- Mo substituting for Ti at the (113) twin boundary in C54 TiSi2, substituting for Ti 3.5 Å from the boundary plane, one solute atom per 0.72 nm², with a the shortest axis and c the longest: r2SCAN meta-GGA (remark: not checked against measurements) E_seg relative to a substitutional site in bulk TiSi2 (negative if bound) 0.12 eV